ωB97M-V//r²SCAN+rVV10 gives the reaction O-[C4H12NSi]* + MoCp2H2 → O-MoH(C5H5)2* + [C4H12NSi]H (MoCp2H2 = bis(cyclopentadienyl)dihydridomolybdenum) at a full inhibitor layer of bis(dimethylamino)dimethylsilane (bound by SiMe2(NMe2)2 + H* → SiC4H12N* + C2H7N; 1.8 per nm²), less one molecule per cell, on OH-terminated amorphous Al$_{2}$O$_{3}$ (7.2 OH nm⁻²) (1.11 nm² supercell) (remark: not checked against measurements; one patch of a glass that a learned potential made; the slab has a lower form) a reaction energy from the separated reactants to the adsorbed products of 1.47 eV and an overall energy change of reaction from isolated reactants to isolated products of 1.98 eV.